{"formula": "bare Cu(111)", "case": "full inhibitor layer of butyl(dimethylamino)dimethylsilane (bound by SiMe2(nBu)(NMe2) → SiC8H20N* + ½ H2), 1.48 nm² cell, 1.3 molecules per nm²", "xc": "r2SCAN+rVV10", "mean length of the C-Cu bonds to the surface [Å]": 2.25, "mean length of the N-Cu bonds to the surface [Å]": 2.27, "mean Bader charge of a molecule's largest adsorbed fragment [e]": -0.42, "change in the cell's dipole moment from the uninhibited surface (positive if its positive end points outward) [e Å]": 1.24}